GeS2 (Fdd2), selenium incorporated on the germanium sublattice (site 1 of 2), 1 out of 12 / HSE06 hybrid DFT / computed largest spacing between adjacent energy levels near the Fermi level: 2.565 eV / computed HOMO-LUMO gap: 2.565 eV [observed: undoped GeS2 (phase not stated): band gap = 3.4 eV]
Ti2V2W3 (R-3m), (10-11) surface, 11.2 Å film / r2SCAN meta-GGA / DOS within ~0.2 eV of E_F: 0.889 states/eV per atom / spin polarization P close to the Fermi level: -16.83 % / highest spin moment of any atom: 2.072 μB
MgLaScIn (F-43m), neutral magnesium vacancy, 32-atom cell, μ_i = μ_i(pure element) / r2SCAN meta-GGA / E_f: 0.73 eV
YCu2Sb2S2O4 (I4/mmm), neutral antisite antimony on the copper sublattice, 44-atom simulation cell / HSE06+D3(BJ) / DOS within ~0.4 eV of E_F: 0.163 states/eV per atom
LiInF3, (001) film, about 13 Å thick (on the ordered crystal's own axes), with Tl for the outermost In / HSE06 hybrid DFT / computed VBM–CBM gap: 0.00 eV
LiFeC2O6 (R-3), nitrogen incorporated on the oxygen sublattice, 1 out of 24 / r2SCAN meta-GGA (remark: not the ground state) / lattice parameter along the a axis: 4.634 angstrom / unit-cell parameter c: 14.97 angstrom / average distance from the dopant site to its nearest neighbor: 1.315 angstrom / change in average atomic volume: 0.318 %
CdPbAs2 (I-42d) / r2SCAN meta-GGA / computed HOMO-LUMO gap: 0.000 eV
CdS (R3m), (11-20) surface, 10.3 Å film / r2SCAN meta-GGA / γ_surf: 0.44 J/m²
hexagonal LiO, chromium incorporated on the lithium sublattice (site 1 of 2), 1 out of 36 / HSE06 hybrid DFT / computed HOMO-LUMO gap: 0.287 eV / total spin moment m_s of the cell: 3 μB / highest spin moment of any atom: 2.417 μB
BaCu2O2 (I41/amd), Ti substituting for Ba, 25% Ti / MS0 / computed largest spacing between adjacent energy levels near the Fermi level: 0.421 eV / computed HOMO-LUMO gap: 0.000 eV
HfNiP (Pnma), neutral antisite nickel on the phosphorus sublattice, 24-atom simulation cell / r2SCAN meta-GGA / DOS within ~0.4 eV of E_F: 0.495 states/eV per atom
CoCu(11-20) slab (R-3m), 5.0 Å thick layer / PBEsol+SOC / work function: 4.47 eV
Cs2CdAsH (P21/m) / PET-OMat-S (machine-learned potential) / average volume per atom: 36.2 Å^3/atom
Zn6S4SeTe (Cm), neutral sulfur vacancy (site 3 of 4), 36-atom cell, μ_i = μ_i(pure element) / r2SCAN meta-GGA / E_f: 3.87 eV
SnPt4S10 (C2/m), neutral S vacancy (site 4 of 5), 30-atom cell, from the pure elements / HSE06+D3(BJ) (remark: doubtful: it includes the strain energy of another functional's geometry) / E_f: 2.70 eV
Nb2VMo (F-43m), neutral antisite molybdenum on the niobium sublattice (next to 4 Mo and 4 Nb), 32-atom simulation cell / mBEEF / DOS within ~0.4 eV of E_F: 1.129 states/eV per atom
Y3LuSc4In4O2 (Amm2) / r2SCAN meta-GGA / average volume per atom: 22.3 Å^3/atom
Mg6Ag2Ga (P-3m1), neutral magnesium vacancy (next to 3 Ag, 1 Ga and 10 Mg), 36-atom simulation cell / DFT (PBEsol) / DOS within ~0.4 eV of E_F: 0.315 states/eV per atom
BaYCu2Ge2 (P-3m1), calcium incorporated on the barium sublattice, 1 out of 4 / r2SCAN meta-GGA / DOS within ~0.4 eV of E_F: 0.445 states/eV per atom
HfZrPtS6 (P3m1), neutral sulfur vacancy (site 3 of 6), 36-atom simulation cell / r2SCAN+D3(BJ) / average outward movement of the atoms coordinating the defect site: 0.056 angstrom / maximum host-atom displacement: 0.057 angstrom
Y3Ir2Ga9 (C2/m), silicon incorporated on the gallium sublattice (8-fold site), 1 out of 18 / optPBE-vdW (remark: doubtful: it includes the strain energy of another functional's geometry) / energy of substitution: 0.35 eV
VMo(001) slab (P4/nmm), 12.2 Å thick layer / MS-B86bl / computed VBM–CBM gap: 0.00 eV
Ta2NbAsP2(010) slab (Amm2), 5.0 Å thick layer / vdW-DF / work function: 4.38 eV
WMoSSe3 (P21/m), neutral antisite sulfur on the tungsten sublattice, 24-atom cell, μ_i = μ_i(pure element) / PET-OMat-S+D3(BJ) (machine-learned potential) / E_f: 4.48 eV